Calculated properties

Formula  System  Functional  Remark  Result
a-In–Ga–Zn–O with cation ratio In:Ga:Zn = 1:4:1  Ga atom (bonded to 4 O at 1.82 to 1.93 Å), defect-free quenched configuration #2  LAK on r²SCAN geometries  such values missed their lab check; a learned potential made the glass; the sign means little, as η is near 1  quadrupole interaction constant C_Q of the ⁷¹Ga nucleus -22.6 MHz
the gas-phase abstraction NbF5 + SiCl3 → NbF4 + SiCl3F  -  PBE0-D3(BJ)//ωB97X-D3(BJ)  the same calculation in ωB97M-V missed its lab check on transition metals' reaction enthalpies  ΔH of reaction at 298 K -115.3 kJ mol⁻¹